Simulation summary

Crystal & System & Functional & Remark & Result \\
\hline
amorphous Ga-Zn-O with Ga:Zn = 2:1 & Ga atom (bonded to 5 O; 3.30 Å from the defect) at an O vacancy holding one H (charge +1; as H on metal; the missing O was bonded to 2 Ga and 1 Zn; nearest metals Ga at 1.7 Å, Zn at 2.0 Å, Ga at 2.5 Å, Zn at 2.9 Å and Ga at 3.1 Å) & LAK on r2SCAN geometries & such values missed their lab check; a learned potential made the glass; includes a lasting rearrangement of the glass & ⁷¹Ga QCC (C_Q) 17.3 MHz \\
amorphous mixed oxide of indium, gallium and zinc in the atomic proportions 1:1:4 & In atom (bonded to 5 O; 3.80 Å from the defect) at an O vacancy with one H 4.2 Å away (charge -1; as H on metal; the missing O was bonded to 1 In and 3 Zn; the metals nearest to the vacant site are Ga at 1.5 Å, In at 1.8 Å, Zn at 2.5 Å, Zn at 2.6 Å and Zn at 3.3 Å) & r2SCAN & such values missed their lab check, which had only other elements; a learned potential made the glass; metals trap two of the electrons, and in HSE06 such forms are almost never as stable as charge +1 & nuclear quadrupole interaction constant C_Q(¹¹⁵In) -52 MHz; quadrupole asymmetry parameter η 0.74 \\
α-cristobalite SiO₂(101) slab bearing 4.9 single silanols (≡Si-OH) per square nanometer of surface & band of the antisymmetric Si-O stretch of O bonded to two Si (one mode per cell) at the reacting site after the step O-H* + SiH3(NiPr2) → O-SiH3* + HNiPr2, lateral cell size 1.6 nm² & PBEsol & not checked against measurements; another conformer than in r2SCAN+rVV10; the product may have lower forms; rough, from few k-points & infrared band strength per cell, summed over the two in-plane axes 91 km/mol \\
amorphous Ga-Zn-O with Ga:Zn = 5:1 & Ga atom (bonded to 5 O; 3.08 Å from the defect) at interstitial H (charge -1; as H on metal; nearest metals Zn at 1.7 Å, Ga at 1.7 Å, Zn at 2.8 Å, Ga at 3.1 Å and Ga at 3.1 Å) & r2SCAN & such values missed their lab check; a learned potential made the glass; usually not the lowest form at this charge & ⁷¹Ga QCC (C_Q) -17.7 MHz; quadrupole asymmetry parameter η 0.75 \\
non-crystalline InGaZnO₄ carrying 6.9 OH per nm² of surface & C atom (in C6H17HfN2O; bonded to 2 H, N and C; C-N 1.49 Å, C-C 1.52 Å) of the adsorbed product of the step O-Hf(NEtMe)3* + H2O → O-Hf(NEtMe)2(OH)* + HNEtMe (earlier: Hf(NEtMe)4 binds at O-H and loses NEtMe as HNEtMe), areal coverage of 0.86 per square nanometer & HSE06 ΔSCF on r2SCAN+rVV10 geometries & its lab check passed, but had no case like this; one small patch, and a learned potential made the glass; the surface is metastable, as it has a lower form; the product may have lower forms & C 1s BE (vs. E_vac of the adsorbate-free surface, one-point calibration to experiment) 290.21 eV \\
Al(CH3)2 adsorbed on Al-terminated Al3Ti(110) precovered with 8.6 Br per nm² & 1.4 nm² cell & rev-vdW-DF2 & the surface itself rearranges; the layer rearranges into a lower form than its reference; the layer has a lower arrangement that the search missed; may include a further rebuilding of the surface & internal Al-C bond length of the adsorbate 1.95 Å; internal C-H bond length of the adsorbate 1.10 Å \\
amorphous In-Ga oxide (In:Ga = 2:1) & O atom (bonded to 3 In and 1 Ga at 1.91 to 2.43 Å), defect-free, quenched sample 8 & HSE06 on r2SCAN geometries & such values missed their lab check; a learned potential made the glass & C_Q(¹⁷O) 4.10 MHz \\
amorphous In-Ga oxide (In:Ga = 1:2) & O atom (of a hydroxyl; neighbours Ga at 1.92 Å (which has 5 O), In at 2.10 Å (5 O); H at 0.971 Å; 0.97 Å from the defect) at interstitial H (charge +1; as a hydroxyl; nearest metals Ga at 2.4 Å, In at 2.6 Å, Ga at 3.1 Å, Ga at 3.2 Å and In at 3.2 Å), 1 eV broadening, energy scale calibrated to ZnO's measured peak & LAK with a full core hole on r2SCAN geometries & such values missed their lab check; a learned potential made the glass; includes a lasting rearrangement of the glass & E_onset (O K-edge, σ = 0.25 Mb) 533.51 eV; O K-edge XAS centroid (528–548 eV) 539.19 eV; oxygen K-shell absorption peak energy Ep (only peak) 536.7 eV \\